DFT results

hexagonal La2O3 [P-3m1], F on O's site next to Zr on La's site, charge +1, spin 1/2, on the O site with 6 La at a mean 2.73 Å, about C1 symmetry, nucleus: La with 7 O at 2.37 to 2.97 Å, 3.57 Å from the atom with the most spin / PBEsol on HSE06 geometries (remark: hardly checked against measurements for such a metal; the isotropic part lacks core polarization) / ¹³⁹La isotropic hyperfine coupling constant: -1.65 MHz / anisotropic ¹³⁹La hyperfine coupling constant b (A∥ = a + 2b): 4.98 MHz
grain boundary diffusion of Pb along the Σ5 (310)[001] symmetric tilt grain boundary in fcc Rh / r2SCAN meta-GGA (remark: this method missed its lab check) / ΔE$_{sub}$ of Pb relative to the most stable Pb state there: 0.00 eV / energy of the Pb_Rh–V_Rh pair relative to the most stable Pb state there: 0.59 eV / excess energy of interstitial or interstitialcy Pb over the most favorable Pb state there: 0.95 eV